Simulation summary

Within ωB97M-V//r2SCAN+rVV10, the reaction Al(Me2amd)* + F* + H(Me2amd)(g) → Al(Me2amd)2* + HF(g) (Me2amd = N,N'-dimethylacetamidinate) at a top Al atom (originally bonded to 5 F) on amorphous AlF3 (1.39 nm² cell) (remark: not checked against measurements; one site of one small amorphous model) is found to have a reaction energy of the ligand's uptake of -0.13 eV.